PET-OMat-S (machine-learned potential) gives the (112̄0) face of trigonal NiRhRu₄ in P3m1, trigonal (4.0 Å film) a surface formation energy of 2.80 J/m².
DFT-HSE06 gives the (110) face of monoclinic Sc₆As₂S in C2/m, monoclinic (3.5 Å film) a work function Φ of 2.92 eV.
DFT-r2SCAN predicts that Hg at the In position (Hg(In)) (next to 4 Hf, 4 In and 4 Mg) in tetragonal In₃Hf₂Mg in P4/mmm, tetragonal (3.7% Hg) has a mean distance between the dopant and its 12 nearest neighbours of 3.118 Å and a change in average atomic volume of -0.142 %.
PBEsol+SOC gives a neutral Gd vacancy (V(Gd)) in cubic InCu₄Gd in F4̄3m, cubic (24-atom cell) a computed energy separation between the highest filled and lowest empty states of 0.000 eV.